{"formula": "baddeleyite-type hafnium(IV) oxide", "case": "Tc incorporated on the Hf sublattice, charge +2, spin 1/2, about C1 symmetry, nucleus: Hf with 7 O at 2.04 to 2.25 Å, 3.42 Å from the atom with the most spin", "xc": "PBEsol on HSE06 geometries", "Voronoi spin population of the atom [electrons]": 0.006}
{"formula": "baddeleyite (zirconium(IV) oxide)", "case": "Cl incorporated on the O sublattice complexed with N incorporated on the O sublattice, charge -1, spin 1/2, on the O site with 4 Zr at a mean 2.21 Å and the O site with 3 Zr at a mean 2.09 Å, about C1 symmetry, nucleus: Zr with 6 O at 2.10 to 2.28 Å and 1 Cl at 2.42 Å, with the most spin", "xc": "PBEsol on HSE06 geometries", "Voronoi spin population of the atom [electrons]": 0.295}
{"formula": "4H-SiC", "sg": "P63mc", "case": "Si on C's site next to vanadium (V, which isn't a vacancy) on Si's site, 4H polytype, charge 0, spin 1/2, on the quasi-cubic site of C and the quasi-cubic site of Si, about C1 symmetry, nucleus: Si with 4 C at 1.86 to 1.94 Å, 2.67 Å from the atom with the most spin", "xc": "DD-PBE0 on HSE06 geometries", "Voronoi spin population of the atom [electrons]": 0.014}
{"formula": "zircon-type hafnium(IV) silicate", "case": "Mn incorporated on the Hf sublattice, charge +1, spin 2, about Cs symmetry, nucleus: Si with 4 O at 1.57 to 1.66 Å, 3.52 Å from the atom with the most spin", "xc": "DD-PBE0 on HSE06 geometries", "remark": "the ground state is unsure", "Voronoi spin population of the atom [electrons]": -0.015}
{"formula": "zinc-blende gallium monophosphide", "sg": "F-43m, No. 216", "case": "W incorporated on the Ga sublattice, charge +1, spin 1, about Td symmetry, nucleus: Ga with 4 P at 2.35 to 2.40 Å, 3.89 Å from the atom with the most spin, mean of 12 alike", "xc": "HSE06", "Voronoi spin population of the atom [electrons]": 0.024, "s-orbital spin population in the atom's PAW sphere [electrons]": 0.008, "p-orbital spin population in the atom's PAW sphere [electrons]": 0.018}
{"formula": "w-aluminium nitride", "case": "Mg incorporated on the Al sublattice complexed with Y incorporated on the Al sublattice, charge 0, spin 1/2, about Cs symmetry, nucleus: Y with 5 N at 2.14 to 2.81 Å, part of the defect, 2.17 Å from the atom with the most spin", "xc": "DD-PBE0 on HSE06 geometries", "Voronoi spin population of the atom [electrons]": 0.049}
{"formula": "ordered Hf0.5Zr0.5O2", "sg": "Pc, No. 7", "case": "W incorporated on the Hf sublattice complexed with a missing O atom, polar orthorhombic phase, Hf and Zr in alternate (001) planes, charge +1, spin 1/2, on the O site with 2 Hf and 2 Zr at a mean 2.19 Å, about C1 symmetry, nucleus: Zr with 7 O at 2.02 to 2.27 Å, 3.44 Å from the atom with the most spin", "xc": "DD-PBE0 on HSE06 geometries", "Voronoi spin population of the atom [electrons]": 0.007}
{"formula": "rock-salt magnesium monoxide", "case": "N incorporated on the O sublattice complexed with Ti incorporated on the Mg sublattice, charge 0, spin 1/2, about C4v symmetry, nucleus: Ti with 1 N at 1.89 Å and 5 O at 2.13 to 2.20 Å, part of the defect and with the most spin", "xc": "HSE06", "Voronoi spin population of the atom [electrons]": 0.902, "s-orbital spin population in the atom's PAW sphere [electrons]": 0.005, "p-orbital spin population in the atom's PAW sphere [electrons]": 0.006, "d-projected spin magnetization within the atom's PAW sphere [electrons]": 0.868}
{"formula": "diamond cubic Si", "sg": "Fd-3m", "case": "Se on Si's site next to interstitial O, charge +1, spin 1/2, about Cs symmetry, nucleus: Si with 4 Si at 2.35 to 2.37 Å, 5.82 Å from the atom with the most spin, mean of 2 alike", "xc": "PBEsol on HSE06 geometries", "remark": "probably depends on the cell's size", "Voronoi spin population of the atom [electrons]": 0.007}
{"formula": "cubic diamond (carbon)", "case": "Be on a lattice site, charge 0, spin 1, about Cs symmetry, nucleus: C with 4 C at 1.54 Å, 4.45 Å from the atom with the most spin, mean of 2 alike", "xc": "r2SCAN on HSE06 geometries", "Voronoi spin population of the atom [electrons]": 0.019}
{"formula": "ZB gallium monoarsenide", "case": "Au incorporated on the Ga sublattice, charge 0, spin 1, about C3v symmetry, nucleus: Ga with 4 As at 2.43 to 2.45 Å, 4.12 Å from the atom with the most spin, mean of 3 alike", "xc": "DD-PBE0 on HSE06 geometries", "remark": "the ground state is unsure; sensitive to the k-mesh", "Voronoi spin population of the atom [electrons]": 0.003}
{"formula": "A-type lanthanum sesquioxide", "case": "N incorporated on the O sublattice complexed with Si incorporated on the La sublattice, charge -1, spin 1/2, on the O site with 4 La at a mean 2.39 Å, about C1 symmetry, nucleus: La with 7 O at 2.32 to 2.74 Å, 6.71 Å from the atom with the most spin", "xc": "PBEsol on HSE06 geometries", "remark": "this charge is never the stable one; the cell is far too small for this state", "Voronoi spin population of the atom [electrons]": 0.008}